Calculations on a monoclinic AgCuSnSe$_3$(010) slab in Cm (6.2 Å film) with DFT-PBE yield an EA of 4.84 eV.
Calculations on a neutral O vacancy (V$_{\mathrm{O}}$) in α-tin monoxide (32-atom cell) with PBE+D3 yield a density of states N(E) averaged over approximately E$_F$ ± 0.4 eV of 0.047 states/eV per atom.
Calculations on an isolated sheet of Cd$_2$SbPS$_6$ with DFT-PBEsol yield a cell length a of 6.316 Å and a vertical distance between the top and bottom atoms of 3.500 Å.
With DFT (LDA), we obtain for hexagonal TiMoN$_2$ in P$\bar{6}$m2 (under +0.8% of biaxial strain in the (0001) plane) a density of states N(E) averaged over approximately E$_F$ ± 0.4 eV of 0.356 states/eV per atom.
With LAK, we obtain for a neutral W vacancy (V$_{\mathrm{W}}$) in hexagonal WSiC$_2$ in P6$_3$mc (32-atom cell) a density of states N(E) averaged over approximately E$_F$ ± 0.4 eV of 0.279 states/eV per atom.
With PET-OMat-S (machine-learned potential), we obtain for tetragonal NbNiAl$_2$ in I$\bar{4}$m2 (remark: without LO-TO splitting) a maximum zone-center phonon frequency (no LO-TO splitting) of 365 cm^-1.
With WC, we obtain for a tetragonal hafnium oxide(100) slab (3.6 Å film) (remark: doubtful: it includes the strain energy of another functional's geometry) a surface energy of 1.12 J/m².
Calculations on a neutral Pd vacancy in Pd2Al3 in C2/m (under -1.5% of biaxial strain in the (11-20) plane, 30-atom cell, Al-rich) with PET-OMat-S (machine-learned potential) yield an E$_{form}$ of 0.49 eV.
Calculations on tetragonal Pb$_3$SnSeTe$_3$ in P4/mmm with DFT-PBE (remark: without LO-TO splitting) yield a maximum zone-center phonon frequency (no LO-TO splitting) of 112 cm^-1.
With DFT-PBEsol, we obtain for a hexagonal LaPtIn(10$\bar{1}$0) slab in P$\bar{6}$2m (6.6 Å film) a surface energy of 1.22 J/m².
Calculations on hexagonal Tl$_3$Br$_2$I in P$\bar{6}$m2 with DFT-PBEsol yield an ε(0) of 17.7.
With DFT-HSE06, we obtain for an orthorhombic KAlTi$_2$O$_6$(110) slab in Amm2 (4.3 Å film) a theoretical band gap of 4.86 eV.